Computed values

r²SCAN molecular dynamics run on AlN(10-10) with one F on each top Al and one H on each top N, recoil ejection of Al from the surface, Al atom 2.45 Å below the topmost atom, with 4 Al-N bonds to the surface, 23.61 eV recoil along the outward surface normal, 0.93 nm² cell, 0 K, single trajectory finished: height of the Al atom above its initial position at 4.21 fs = 0.54 Å, height of the Al atom above its initial position at 8.71 fs = 1.07 Å, height of the Al atom above its initial position at 12.7 fs = 1.52 Å, height of the Al atom above its initial position at 17.81 fs = 2.05 Å, height of the Al atom above its initial position at 23.41 fs = 2.57 Å, height of the Al atom above its initial position at 28.55 fs = 3.01 Å